r²SCAN run on a-In–Ga–Zn–O with cation ratio In:Ga:Zn = 3:2:1, In atom (bonded to 5 O; 3.46 Å from the defect) at an O vacancy holding one H (charge +1; as H on metal; the missing O was bonded to 1 In, 1 Ga and 2 Zn; nearest metals In at 2.0 Å, Zn at 2.1 Å, Zn at 2.3 Å, Ga at 2.5 Å and In at 3.6 Å) (remark: such values missed their lab check, which had only other elements; a learned potential made the glass; includes a lasting rearrangement of the glass) finished: indium-115 quadrupolar coupling C_Q = -189 MHz, quadrupolar asymmetry parameter η_Q = 0.71
optB88-vdW//rev-vdW-DF2 run on SiH2Cl2* scission to SiH2Cl* + Cl* over Ni-terminated δ-phase Ni2Si (100) (lattice axes b < a < c) carrying 5.7 preadsorbed CO per nm², cell cross-section 1.05 nm^2 (remark: the same calculation in rev-vdW-DF2 missed its lab check on clean surfaces' barriers; the layer rearranges into a higher form than its reference, and a lower one may exist; the barrier may be too high, as the path starts above the reactants' lowest state; the saddle has no imaginary mode on a rigid slab; the barrier may be too low, as DFT didn't follow the whole path) finished: E_a,rev (from separately adsorbed products) = 0.97 eV
r²SCAN run on reduced-density amorphous InGaZnO4 (ρ = 5.53 g cm⁻³), O atom (bonded to 1 In, 1 Ga and 1 Zn; to 2 In, 1 Ga and 1 Zn without the defect; 3.47 Å from the defect) at an O vacancy holding two H (charge 0; as two H on metals; the missing O was bonded to 3 In and 1 Ga; nearest metals Ga at 1.9 Å, In at 2.3 Å, In at 2.4 Å, In at 2.8 Å and Zn at 3.3 Å) (remark: such values missed their lab check; a learned potential made the glass; includes a lasting rearrangement of the glass) finished: electric quadrupole coupling constant C_Q of the O-17 nucleus = 3.51 MHz, quadrupolar asymmetry parameter η_Q = 0.67
r²SCAN run on IrO2 in P42/mnm, #136, substitutional vanadium on the Ir site, element-rich limits at μ_i = μ_i(pure element) or where a vacancy formation energy reaches zero, other compounds neglected (remark: not checked against measurements) finished: V impurity formation energy in the Ir-rich limit, referenced to bulk V = -5.02 eV, V impurity formation energy in the O-rich limit, referenced to bulk V = -7.87 eV
optB88-vdW//rev-vdW-DF2 run on NH3 adsorbed on Ru(10-15) precovered with 1.8 acac per nm², 1.69 nm² cell, acac: acetylacetonate (remark: the same calculation in rev-vdW-DF2 missed its lab check on clean surfaces) finished: E_ads (negative if bound) = -1.59 eV
r2SCAN+rVV10 run on initially bare tetragonal SrTiO3(001), SrO-ended, after replacing 2.5 O per nm² by 2 Cl each, 1.21 nm² cell (remark: a rebuilt layer, which a real surface needn't reach) finished: vacuum level offset between the modified and unmodified surfaces (modified minus unmodified), referenced to the bulk-like region of the slab = 2.93 eV
r2SCAN+rVV10 run on one S atom on free-standing graphene with a six-atom hole (one ring) whose 6 rim atoms each carry one F (remark: r2SCAN+rVV10 missed the one such barrier measured; the atom probably desorbs more easily than it passes) finished: permeation barrier across the sheet relative to the landing site = 2.05 eV
r2SCAN + transition-state theory with a kT/h prefactor run on regular Si-O bond near the interface of SiO2 on the polar faces of Al0.25Ga0.75N, 1.4 Å into the amorphous SiO2 from interface 2, the N face, (000-1), of Al0.25Ga0.75N against SiO2, total charge 0, reaction: Si-O + H2 → Si-H + H-O (remark: one path at one site in one model; the bonds that change differ from those named; the reactants have a lower arrangement; not checked against measurements) finished: log10 of the forward rate constant (s⁻¹) from the ZPE-corrected barrier at 125 °C = -25.5, log10 of the forward rate constant (s⁻¹) from the ZPE-corrected barrier at 400 °C = -9.6
rev-vdW-DF2 run on CHCF adsorbed on Ir(100) (remark: this method missed its lab check) finished: E_ads (negative if bound) = -4.43 eV, formation energy relative to CH4(g), HF(g) and H2(g) = 1.49 eV
LAK on r2SCAN geometries run on amorphous In-Ga oxide (In:Ga = 1:5), O atom (bonded to 2 In and 1 Ga at 1.87 to 2.13 Å), defect-free, quenched sample 6 (remark: such values missed their lab check; a learned potential made the glass) finished: electric quadrupole coupling constant C_Q of the O-17 nucleus = 4.43 MHz
transition-state theory on r2SCAN+rVV10 run on a-La2Si2O7, reaction Si-O + HF → Si-F + H-O of one molecule with one Si-O bond, one typical scissile bond of 1.61 Å, first coordination shell of the attacked Si: 4 O, of the leaving O: 1 Si, 3 La at 94°, 96° and 145° from the bond (remark: not checked against measurements; a learned potential made the glass; other bonds change too; includes the molecule's move from another atom, where it may react more easily; rough, as the saddle's unstable mode wasn't resolved; the attacked bond doesn't fully break; no tunnelling or back reaction) finished: pre-exponential factor including the ZPE term at 25 °C (log10 of the value in s⁻¹) = 12.2, pre-exponential factor including the ZPE term at 400 °C (log10 of the value in s⁻¹) = 12.3, pre-exponential factor including the ZPE term at 900 °C (log10 of the value in s⁻¹) = 12.3
ωB97X-D3(BJ) run on the gas-phase insertion Al(CH3)2Cl + SiHCl → Al(SiHCl2)(CH3)2 finished: Hirshfeld charge of the aluminum atom in the product = 0.51 e, Hirshfeld charge of the silicon atom in the product = 0.18 e
rev-vdW-DF2 run on one substitutional hafnium atom on the titanium sublattice 4.6 Å beneath the Si/Ti-terminated (131) facet of TiSi2 in the C54 structure, a < b < c setting (remark: this method missed its lab check on pure metals) finished: reaction energy ΔE for host + Hf(s) → Hf-substituted host + Ti(s) = 0.33 eV
HSE run on α-quartz SiO2 in P3221, #154, substitutional C on the Si site complexed with substitutional Zr on the Si site, charge -1, spin 1/2, about C1 symmetry, nucleus: O with 1 C at 1.38 Å and 1 Si at 1.63 Å, 1.38 Å from the atom with the most spin (remark: a lower, rearranged state exists) finished: isotropic hyperfine parameter a for ¹⁷O = -16.3 MHz, ¹⁷O dipolar hyperfine coupling T (A∥ = a_iso + 2T) = -17.5 MHz, oxygen-17 quadrupole coupling constant (QCC) = -8.41 MHz, electric field gradient asymmetry parameter = 0.58, spin density integrated over the atom's Voronoi cell = 0.093 electrons, s-orbital spin population in the atom's PAW sphere = 0.002 electrons
r2SCAN+rVV10//rev-vdW-DF2 run on surface reaction CH3CH2OH_ads → CH3CHOH_ads + H_ads on Rh(111) with 9.9 × 10¹⁴ cm⁻² of preadsorbed F, cell cross-section 1.01 nm^2 (remark: the same calculation in rev-vdW-DF2 missed its lab check on clean surfaces' barriers; the slab's lower magnetic state isn't used) finished: forward activation barrier from the adsorbed reactant = 0.86 eV
r²SCAN run on WC in P-6m2, #187, WC-type phase, stretched in the [10-11] direction under uniaxial stress conditions (remark: not checked against measurements) finished: engineering tensile strain at peak stress = 12.5 %
HSE06 on r2SCAN+rVV10 geometries run on polar orthorhombic (Pca21) ZrO2 with Tb on 6.25% of the cation sites and compensating vacancies on 1.56% of the O sites, stress-free, one quasi-random Zr30Tb2O63 cell, uniform polarization reversal with the polar and spacer layers swapping roles (remark: 4f levels left out) finished: calculated band gap (at the transition state) = 5.41 eV
r2SCAN+rVV10 run on isolated Co adatom on Ta(110) under 1.5% biaxial tensile strain (remark: not checked against measurements; functionals disagree on its spin) finished: lowest hopping diffusion barrier = 0.503 eV
DD-PBE0 on HSE06 geometries run on hexagonal La2O3 in P-3m1, #164, substitutional Hf on the La site complexed with a H interstitial defect, charge -1, spin 1/2, about Cs symmetry, nucleus: La with 7 O at 2.32 to 2.79 Å, 3.86 Å from the atom with the most spin, mean of 2 alike (remark: a lower, rearranged state exists; the cell is far too small for this state) finished: spin density integrated over the atom's Voronoi cell = 0.005 electrons
TASK on r2SCAN geometries run on ZnO (hexagonal, P63mc) with 2.78% Bi occupancy on the Zn site (1.2×10²¹ cm⁻³), neutral dopants on a regular lattice, r2SCAN cell of the dopant-free crystal, SOC off (remark: not checked against measurements) finished: band velocity at the Fermi surface normalized to the undoped band's (corrected for the dopant array's band folding) = 0.89, retained spectral weight (unfolded band, Fermi surface) = 82 %, Bi contribution to the band at the Fermi level = 4.9 %, fraction of the band on the replaced host atom prior to doping, at the Fermi surface = 1.2 %
r²SCAN run on TaN in P-62m, #189, ε phase, uniaxial tension along [0001], other stresses relaxed finished: true stress at 15% elongation = 57.5 GPa, true stress at 17.5% elongation = 62.7 GPa
PBE0-D3(BJ) on r2SCAN+rVV10 geometries run on a-Si:H (10% H, H12Si108 cell), reaction Si-H + CH3OH → Si-OCH3 + H2 of one molecule with one Si-H bond, one 1.49 Å Si–H bond chosen for a low-energy product, attacked Si bonded to 1 H and 3 Si, leaving H bonded to 1 Si (remark: barely checked against measurements; a learned potential made the glass; probably about 0.2 eV too low, to judge by coupled cluster on molecules) finished: E_a (from the molecule's lowest state next to the bond) = 1.44 eV
r²SCAN run on amorphous indium-gallium oxide (1:1 In:Ga), In atom (bonded to 6 O; to 5 O without the defect; 3.93 Å from the defect) at an O vacancy (charge +2; the missing O was bonded to 3 In and 1 Ga; nearest metals In at 2.4 Å, In at 2.4 Å, Ga at 2.5 Å, In at 2.6 Å and Ga at 3.1 Å) (remark: such values missed their lab check, which had only other elements; a learned potential made the glass; includes a lasting rearrangement of the glass) finished: indium-115 quadrupolar coupling C_Q = -281 MHz, quadrupolar asymmetry parameter η_Q = 0.53
dielectric-dependent range-separated hybrid r2SCAN run on Cr adatom on a freestanding InSe monolayer (remark: the defect holds the carrier little better than the perfect sheet does; such values missed their lab check) finished: (2+/+) double donor level above the valence band = 0.10 eV, (2+/+) double donor level below the conduction band = 3.07 eV, Fermi-level position of the +2/+1 charge-state transition, with the vacuum level as zero = -6.84 eV